Computed values

PbSiGe2 [P3m1] by PBE → density of states at the Fermi level 0.123 states/eV per atom
PtNiGe2 [Pmn21] by optB88-vdW → density of states at the Fermi level 0.323 states/eV per atom
PtNiSi2 (010) surface [Pmc21], 11.7 Å thick film by PBE → density of states at the Fermi level 0.582 states/eV per atom
LuS [P63/mmc] by BLYP → density of states at the Fermi level 0.631 states/eV per atom, mean Fermi velocity 4.449 10⁵ m/s
AgSi4 (100) surface [Fmmm], 9.8 Å thick film by vdW-DF-cx (remark: doubtful) → density of states at the Fermi level 0.274 states/eV per atom
PtCdPb (100) surface [P4/nmm], 7.1 Å thick film by PBE (remark: doubtful: the k-mesh, or the interpolation on it, may be too coarse) → density of states at the Fermi level 0.500 states/eV per atom
LaB5C (110) surface [P4mm], 8.8 Å thick film by PBE → density of states at the Fermi level 0.139 states/eV per atom
TiPS3 [R-3], 2D sheet, N = 2 layers by LDA (remark: doubtful) → density of states at the Fermi level 0.707 states/eV per atom, largest spin moment on one atom 0.004 μB
Hf2CoNi3Si4 [Cm], (010) surface, 7.4 Å film by r2SCAN (remark: doubtful: the cells may differ in a second way, such as a distortion that only some of them made, so their differences needn't come from the stated change) → density of states at the Fermi level 0.612 states/eV per atom
ZrNb2 (010) surface [Fmmm], 14.8 Å thick film by revPBE → density of states at the Fermi level 1.596 states/eV per atom
rock-salt TiN [Fm-3m], (110) surface, 7.4 Å film by PBE → density of states at the Fermi level 0.445 states/eV per atom
TiCrSe2 (11-20) surface [P-3m1], 5.4 Å thick film by PBE → density of states at the Fermi level 0.359 states/eV per atom, spin polarisation near the Fermi level 59.23 %, largest spin moment on one atom 3.834 μB
ScTaRu2 [Fm-3m] by PBE → density of states at the Fermi level 0.113 states/eV per atom
CdIn3 [P63/mmc] by PBEsol (remark: doubtful) → density of states at the Fermi level 0.429 states/eV per atom
nickel (001) surface [Fm-3m], 5.3 Å thick film by WC (remark: doubtful) → density of states at the Fermi level 1.710 states/eV per atom
2H-VTe2 [P63/mmc], sheet, 1 layer by LDA → density of states at the Fermi level 0.361 states/eV per atom, spin polarisation near the Fermi level -14.91 %, largest spin moment on one atom 0.872 μB
nickel monosilicide (010) surface [Pmmn], 8.2 Å thick film by AM05 → density of states at the Fermi level 0.259 states/eV per atom
AgSe (010) surface [C2/c], 4.1 Å thick film by LDA → density of states at the Fermi level 1.053 states/eV per atom
γ-TiCu (100) surface, 4.6 Å thick film by PBEsol → density of states at the Fermi level 0.916 states/eV per atom
alpha-moly disilicide (110) surface [I4/mmm], 9.0 Å thick film by vdW-DF-C09 → density of states at the Fermi level 0.396 states/eV per atom
Ni2GeSi [P21/m] by PBE → density of states at the Fermi level 0.269 states/eV per atom
tricobalt tetraselenide (001) surface [C2/m], 15.8 Å thick film by PBEsol → density of states at the Fermi level 0.781 states/eV per atom, spin polarisation near the Fermi level -1.99 %, largest spin moment on one atom 0.378 μB
CoPdSi2 (001) surface [P21], 13.8 Å thick film by PBEsol → density of states at the Fermi level 0.393 states/eV per atom
CdIn [Cmmm], (010) surface, 11.8 Å film by revPBE (remark: doubtful) → density of states at the Fermi level 0.485 states/eV per atom